Calculated properties

Task: estimate the r2SCAN+rVV10 result for tetragonal (P42/nmc) Hf0.5Zr0.5O2 (clamped to the polar phase's (111) plane at +1% biaxial strain, in its own lowest orientation, one quasi-random Hf16Zr16O64 cell).
Answer: Z*(Hf), mean 5.30 e, Z*(Zr), mean 5.38 e and Z*(O), mean -2.67 e

Task: estimate the r2SCAN+rVV10 result for monoclinic (P21/c) Hf0.5Zr0.5O2 with S on 6.25% of the anion sites (unstressed, disorder represented by a single Hf$_{16}$Zr$_{16}$O$_{60}$S$_4$ quasirandom cell).
Answer: Z*(Hf), mean 5.26 e, Z*(Zr), mean 5.25 e, Z*(O), mean -2.67 e and Z*(S), mean -2.01 e